First-principles data

- LiBa2PtO6 in P4/mmm: r2SCAN unit cell dimension a 3.947 Å, lattice constant c 8.564 Å, density ρ 7.129 g/cm³, average nearest-neighbor distance ⟨d_NN⟩ 2.122 Å
- ordered Mg0.5Zn0.5Pt3 in Fm-3m, -0.8% equibiaxial strain in (111): r2SCAN unit cell dimension a 7.798 Å, density ρ 17.65 g/cm³, average nearest-neighbor distance ⟨d_NN⟩ 2.744 Å, min. Mg–1NN distance 2.744 Å, first-shell Mg bond distance (max.) 2.771 Å, strain along the (111) plane normal 0.649 %
- Pb4CdS3Se2 in I4/mmm, under uniaxial strain of -1.2% in the [001] direction: HSE06 unit cell dimension a 4.269 Å, lattice constant c 29.28 Å, density ρ 7.439 g/cm³, average nearest-neighbor distance ⟨d_NN⟩ 2.746 Å, min. Se–1NN distance 2.673 Å, first-shell Se bond distance (max.) 3.245 Å
- In3GaAs3P in P4/mmm, -2.4% equibiaxial strain in (001): r2SCAN unit cell dimension a 3.842 Å, lattice constant c 11.26 Å, density ρ 6.691 g/cm³, average nearest-neighbor distance ⟨d_NN⟩ 2.709 Å, min. As–1NN distance 2.692 Å, first-shell As bond distance (max.) 2.940 Å
- C6H8Cl2N2Ni in P2/c, under an applied pressure of 1.5 GPa: r2SCAN+rVV10 unit cell dimension a 6.574 Å, b-axis lattice constant 10.03 Å, lattice constant c 6.453 Å, density ρ 2.082 g/cm³, average nearest-neighbor distance ⟨d_NN⟩ 1.254 Å, min. Cl–1NN distance 2.175 Å
- Ga2CrTeO8 in Cmmm, +2.4% biaxial strain in the (001) plane: r2SCAN unit cell dimension a 6.435 Å, b-axis lattice constant 6.681 Å, lattice constant c 5.910 Å, density ρ 5.843 g/cm³, average nearest-neighbor distance ⟨d_NN⟩ 1.930 Å, min. Ga–1NN distance 1.954 Å
- Ba2Ge2AsP3 in C2: HSE06 unit cell dimension a 10.77 Å, b-axis lattice constant 7.217 Å, lattice constant c 7.274 Å, density ρ 4.612 g/cm³, average nearest-neighbor distance ⟨d_NN⟩ 2.560 Å, β (conventional cell) 131.5 degrees
- AlGaNb2O8 in Cm, under uniaxial strain of +1% in the [001] direction: r2SCAN unit cell dimension a 12.29 Å, b-axis lattice constant 3.777 Å, lattice constant c 6.622 Å, density ρ 4.667 g/cm³, average nearest-neighbor distance ⟨d_NN⟩ 1.875 Å, min. O–1NN distance 1.796 Å